Computed values

With PBEsol ΔSCF on HSE06 geometries, we obtain for a Hf atom (bonded to 6 O at 2.00 to 2.27 Å; 3.1 Å from the defect's centre; 4.4 Å into the amorphous HfO2 from the interface) at an O vacancy (charge +2; 5.5 Å into the amorphous HfO2 from the interface) in a stack of amorphous HfO2 on amorphous In3GaZn2O8 (remark: atoms' shifts narrowly missed their lab check; one small model of the interface; includes a wider rearrangement of the stack; atoms move off their sites; the frozen core made Hf's shifts 21% too large in test molecules; not converged with the cell's size) a Hf 4f core-electron binding energy shift (ΔCEBE), zeroed at the interior average of the amorphous HfO₂ film without the defect of 0.42 eV and a ΔE_init(Hf 4f) relative to the mean binding energy inside defect-free a-HfO₂ of 0.41 eV.